PBEsol run on Cl on O's site in a stack of amorphous HfO2 between Pt(111) electrodes, 2.1 Å from the electrode's outer plane at interface 1, at a site bonded to 2 Hf + 1 Pt, 9.9×10¹³ per cm² (remark: one site in one model; includes another atom's leaving its site) finished: electrons donated by the defect to the electrode (Bader) = 0.39, Q_Bader(Cl) = -0.52 e
HSE06 run on Ti replacing Zr in the TiN(001)/m-ZrO₂(010)/TiN(001) MIM stack, 2.0 angstrom from the electrode's outer atomic plane at interface no. 1, bonding partners 1 N and 6 O, 9.2×10¹³ per square centimetre (remark: one site in one model) finished: electrons donated by the defect to the electrode (Bader) = -0.26, Q_Bader(Ti) = 2.16 e
r2SCAN run on La on Hf's site in a stack of orthorhombic Hf0.5Zr0.5O2 between TiN(111) electrodes, 7.7 Å from the electrode's outer plane at interface 2, in the orthorhombic Hf0.5Zr0.5O2, at a site bonded to 7 O, 6.3×10¹³ per cm² (remark: one site in one model) finished: electrons donated by the defect to the electrode (Bader) = 0.06, Q_Bader(La) = 2.15 e, nearest-neighbour distance of the La atom (La–O) = 2.26 Å
HSE06 run on oxygen vacancy in a TiN(001)/a-Al₂O₃/TiN(001) electrode stack, in a-Al₂O₃, 5.3 Å from the outermost atomic plane of the electrode at interface 2, coordinated by 3 Al, 8.6×10¹³ cm⁻² (remark: one site in one model; unstable Bader basins) finished: electrons donated by the defect to the electrode (Bader) = -0.02
PBEsol run on extra H atom at an interstitial site in a stack of monoclinic HfO₂(001) between Ti₃AlC(001) electrodes, 1.8 Å from the terminating plane of the electrode at interface 1, density per area 7.5×10¹³ cm⁻² (remark: one site in one model) finished: electrons donated by the defect to the electrode (Bader) = -0.48, Q_Bader(H) = -0.62 e
HSE06 run on F on O's site in a stack of amorphous SiO2 between Ru(0001) electrodes with 1.1 more O per nm², 4.6 Å from the electrode's outer plane at interface 1, in the amorphous SiO2, at a site bonded to 2 Si, 10.5×10¹³ per cm² (remark: one site in one model; includes a false magnetism of the electrode) finished: electrons donated by the defect to the electrode (Bader) = -0.16, nearest-neighbour distance of the F atom (F–Si) = 1.56 Å, Q_Bader(F) = -0.86 e
r2SCAN run on interstitial N in a stack of monoclinic HfO2(001) between TaC(001) electrodes, 2.0 Å from the electrode's outer plane at interface 1, 7.5×10¹³ per cm² (remark: one site in one model; the defect moves or rebonds away from this site) finished: electrons donated by the defect to the electrode (Bader) = -1.25, nearest-neighbour distance of the N atom (N–Ta) = 1.97 Å, Q_Bader(N) = -1.63 e
LAK run on an O vacancy in a stack of amorphous Al2O3 between Mo(110) electrodes, 7.3 Å from the electrode's outer plane at interface 2, in the amorphous Al2O3, at a site bonded to 3 Al, 8.9×10¹³ per cm² (remark: one site in one model; unstable Bader basins) finished: electrons donated by the defect to the electrode (Bader) = -0.03
r2SCAN run on oxygen vacancy in an O-excess (5.6 nm⁻²) stack of monoclinic HfO₂(010) between W(110) electrodes, 1.8 angstrom from the electrode's outer atomic plane at interface no. 1, bonding partners 2 Hf and 2 W, 9.4×10¹³ per square centimetre (remark: one site in one model) finished: electrons donated by the defect to the electrode (Bader) = 1.17, d_min(W–W) across the vacancy = 2.64 Å
HSE06 run on O interstitial in an amorphous HfO₂ stack between TiN(111) electrodes with 5.2 nm⁻² excess O, 1.3 Å from the terminating plane of the electrode at interface 2, density per area 8.6×10¹³ cm⁻² (remark: one site in one model; the defect moves or rebonds away from this site; run without spin) finished: electrons donated by the defect to the electrode (Bader) = 0.04, Q_Bader(O) = -1.43 e
LAK run on N interstitial in a TaN(001)/amorphous HfO₂/TaN(001) stack containing 4.8 additional O per nm², 1.6 Å from the terminating plane of the electrode at interface 1, density per area 8.0×10¹³ cm⁻² (remark: one site in one model) finished: electrons donated by the defect to the electrode (Bader) = -1.45, Q_Bader(N) = -1.52 e
r2SCAN run on N on O's site in a stack of amorphous SiO2 between W(110) electrodes with 1.8 more O per nm², 1.3 Å from the electrode's outer plane at interface 1, at a site bonded to 1 Si + 2 W, 8.8×10¹³ per cm² (remark: one site in one model) finished: electrons donated by the defect to the electrode (Bader) = -0.39, nearest-neighbour distance of the N atom (N–Si) = 1.75 Å, Q_Bader(N) = -1.83 e